Calculated properties

r2SCAN+SOC gives KC3O4N3 [C2/m] (remark: The undoped crystal's own electrons and holes change the coefficient by 10 μV/K or more up to 10¹⁸ per cm³ at 900 K, and the second set's often at heavier doping and lower temperature too. Those values hang on the gap, and on giving electrons and holes the same relaxation time. r2SCAN usually makes a gap too narrow. HSE06 gives these bands a gap of 1.61 eV) a undoped carriers of each sign (600 K) of 3.9e+15 per cm³ and a undoped carriers of each sign (900 K) of 2.9e+17 per cm³. r2SCAN+SOC gives CaPd3O4 [#223] (remark: The undoped crystal's own electrons and holes change the coefficient by 10 μV/K or more up to 10²⁰ per cm³ at 300 K, up to 10²¹ at 600 K and up to 10²¹ at 900 K, and the second set's often at heavier doping and lower temperature too. Those values, of which some even have their sign reversed, hang on the overlap, and on giving electrons and holes the same relaxation time. r2SCAN can close a real gap) a undoped carriers of each sign (300 K) of 1.9e+20 per cm³, a undoped carriers of each sign (600 K) of 3.8e+20 per cm³ and a undoped carriers of each sign (900 K) of 6e+20 per cm³.